DFT results

formula & space group & method & remark & result \\
\hline
CsKHfO₃ & Cmcm & DFT (r2SCAN) & has imaginary modes & maximum imaginary frequency in the phonon spectrum (given as negative) -30 cm^-1; highest phonon frequency ω_max 732 cm^-1; highest zone-centre LO frequency 732 cm^-1 \\
Ag₂GaBS₄ & I-4 & DFT (r2SCAN) & - & strongest IR peak position 603 cm^-1; intensity of the strongest IR band 1255 km/mol; total intensity of the IR-active modes 2761 km/mol; maximum polar-mode LO frequency ω_LO 629 cm^-1 \\